{"compound": "ordered Cs0.5K0.5B4O6F", "space_group": "#150", "method": "r2SCAN", "hole effective mass in the ab plane [m₀]": 7.8, "c-axis hole effective mass [m₀]": 36}